## O vacancy with 2 Al in place of Zr and Hf beside it near the interface of orthorhombic Hf0.5Zr0.5O2(100) on amorphous SiO2, in o-Hf0.5Zr0.5O2, 0.7 Å away from interface 1
r²SCAN results
remark: one site in one model; not checked against measurements
passivation reaction energy (negative if exothermic) exchanging atoms with fcc Al, hcp Zr and hcp Hf (Fermi level at mid-gap of orthorhombic Hf0.5Zr0.5O2): 3.61 eV